DFT results

| formula | symmetry | case | functional | result |
|---|---|---|---|---|
| P2Te3 | #14 | - | HSE06+D3 | magnetic moment per atom 0.00 μB per atom |
| BaCaMgP2 | #36 | temperature: 300 | Boltzmann equation in r²SCAN | Tr(κ_L)/3 (r2SCAN, T = 300 K) 2.44 W/m-K; lattice contribution to the thermal conductivity along the least conducting axis at 300 K, calculated by solving the BTE with the r²SCAN functional 1.66 W/m-K; ratio of maximum to minimum directional lattice thermal conductivity at 300 K from the Boltzmann transport equation with the r2SCAN functional 1.92; mean relative spectral width of the phonon modes at 300 K from Boltzmann transport theory at the r²SCAN level 1.78 %; proportion of κ_L due to wave-like phonon tunnelling at 300 K (Boltzmann equation, r2SCAN) 5.64 % |
| Ca3Au2Bi2 | #65 | - | PBEsol | magnetic moment per atom 0.00 μB per atom |
| Ti3Nb2Mo | P21/m | - | r2SCAN | formation energy per atom -0.03 eV/atom |
| FeB-type hafnium monoboride | #62 | - | r2SCAN | average interband ε_2 from 800 to 2500 nm 12.2; mean absorption cross section per unit volume of a small sphere in water at wavelengths from 700 to 1350 nm 8.4 μm² per μm³; mean absorption cross section per unit volume of a small sphere in water at wavelengths from 400 to 700 nm 14.1 μm² per μm³ |
| Sr4HfO6 | #167 | - | Boltzmann equation in the hybrid HSE06 | ratio of coherences' conductivity κ_C to total lattice thermal conductivity at 300 K (Boltzmann equation, HSE06) 17.83 %; max-to-min anisotropy ratio of the phonon thermal conductivity at 300 K from HSE06 BTE calculations 1.52; HSE06-BTE phonon thermal conductivity at 300 K, minimised over all directions 2.23 W/m-K; HSE06 mean relative line width of the phonon modes at 300 K from the Peierls-Boltzmann equation 3.16 %; average lattice thermal conductivity at 300 K (HSE06) 2.61 W/m-K |
| BaCo(PO4)F | #19 | - | r²SCAN+U+rVV10 | G 38 GPa; elastic modulus 99 GPa |
| Nb3P (001) | #86 | - | r2SCAN | vacuum work function 4.11 eV |
| TiTeS | #11 | - | r²SCAN+D4 | isolated-layer ionization energy IE (work function if metallic) 5.20 eV; work function difference ΔΦ between the two faces of a free-standing layer 0.00 eV; calculated band gap shift of the free-standing single layer relative to the bulk 0.00 eV; 2D magnetization M_2D of a freestanding layer 0 μB per nm²; exfoliation energy 17.0 meV/Å² |
| TlP | F-43m | (100) surface | r2SCAN | surface formation energy 0.52 J m-2 |
| Fe8Al2Si (20-1) | #12 | - | r2SCAN | surface formation energy 2.09 J m-2 |
| ScMgNb | #129 | spin-orbit: if heavy | r2SCAN | logarithmic moment ω_log of the Eliashberg spectral function at the r2SCAN level, after any spin-orbit correction 16.8 meV; clean-limit λ_L (r2SCAN, SOC-corrected where applicable) 73 nm; ξ_clean (r²SCAN, incl. spin-orbit coupling correction, if any) 333 nm; relative spread of the superconducting gap over the Fermi surface (r2SCAN, with any SOC correction) 200 %; electron–phonon coupling constant times mean square phonon energy (r2SCAN, including any spin–orbit correction) 170 meV² |